r²SCAN+rVV10 shifted to the HSE06 gap run on CsRb2SbSe4 (I-4) finished: RI (long-wavelength limit) = 1.98, optical permittivity ε_opt = 3.90, index of refraction n for 589 nm light = 2.09, long-wavelength Δn = 0.034, Δn(589 nm) = 0.033, direct optical absorption onset E_onset at 1 μm⁻¹ = 3.01 eV
r²SCAN shifted to the HSE06 gap + spin-orbit coupling run on K4TlI5 (I4/m) finished: ordinary index no at 589 nm (E ⊥ c) = 1.93, real part of the refractive index for E ∥ c at 589 nm = 1.98
r2SCAN run on Hf3ZrBN3 (Pm-3m) finished: σ_abs/V for a small spherical nanoparticle in water at λ = 400–700 nm = 29 μm²/μm³, σ_abs/V for a small spherical nanoparticle in water at λ = 700–1350 nm = 8.2 μm²/μm³
r2SCAN run on Y2Pd2Ge3 (Cmcm) finished: optical reflectivity R at 450 nm = 47 %, optical reflectivity R at 550 nm = 47 %, optical reflectivity R at 633 nm = 46 %, optical reflectivity R at 650 nm = 46 %
r2SCAN run on CaNb2O6 (Pbcn) finished: band-gap shift per unit pressure = -19.2 meV/GPa, calculated change in band gap per unit volumetric strain = 1.92 eV, bulk modulus of elasticity = 99.9 GPa
r2SCAN run on Hf2PdGe2 (C2/m) finished: optical reflectivity R at 450 nm = 45 %, optical reflectivity R at 550 nm = 51 %, optical reflectivity R at 633 nm = 51 %, optical reflectivity R at 650 nm = 51 %
r2SCAN run on Cu3Al (I4/mmm) finished: formation energy = -0.20 eV/atom; vs lab value: Cu3Al (phase not stated): formation enthalpy -16.8 kcal/mol (298 K)
r2SCAN run on CoNiCu2 (R3m) finished: saturation magnetic polarisation Js = 0.65 T, spin polarisation at the Fermi level = -51 %
r2SCAN run on Zr6FePd2 (P-62m) finished: width of the photon-energy range with hyperbolic dispersion = 0.00 eV, mean interband ε″ (800–2500 nm) = 59
r2SCAN run on Sr2RhZn3Ge4 (P-4m2) finished: optical reflectivity R at 450 nm = 55 %, optical reflectivity R at 550 nm = 47 %, optical reflectivity R at 633 nm = 53 %, optical reflectivity R at 650 nm = 55 %
r²SCAN shifted to the HSE06 gap run on Li3LaNp2S6 (C2/m) finished: RI (long-wavelength limit) = 2.54, optical permittivity ε_opt = 6.44, index of refraction n for 589 nm light = 3.04, long-wavelength Δn = 0.394, Δn(589 nm) = 0.839, direct optical absorption onset E_onset at 1 μm⁻¹ = 1.82 eV
r2SCAN run on Ca2Zn3InGa4 (P-4m2) finished: per-atom electron population of the occupied Zn(3d) states = 9.9, mean energy of the filled zinc 3d states measured from the Fermi level = -7.59 eV, per-atom electron population of the occupied In(5s) states = 1.0, mean energy of the filled indium 5s states measured from the Fermi level = -6.47 eV, per-atom electron population of the occupied In(5p) states = 2.5, mean energy of the filled indium 5p states measured from the Fermi level = -3.83 eV
r2SCAN run on 2H-CaGe2 finished: single-crystal elastic constant C11 = 114 GPa, single-crystal elastic constant C12 = 37.2 GPa, single-crystal elastic constant C13 = 30.2 GPa, single-crystal elastic constant C33 = 94.0 GPa, single-crystal elastic constant C44 = 42.1 GPa
r2SCAN run on Na3NbOF6 (P212121) finished: abs(CQ) for O = 2.65 MHz, highest nuclear quadrupole resonance frequency of oxygen = 0.795 MHz
r²SCAN+U run on KMnCrF6 (P-31c) finished: per-atom electron population of the occupied F(2p) states = 5.7, centre of gravity of the occupied F 2p states with respect to the top of the valence band = -4.13 eV
r2SCAN run on Y6Cu5Zn (Cmmm) finished: yttrium 4d density of states at the Fermi energy per eV per yttrium atom = 0.69, copper 3d density of states at the Fermi energy per eV per copper atom = 0.085, zinc 3d density of states at the Fermi energy per eV per zinc atom = 0.011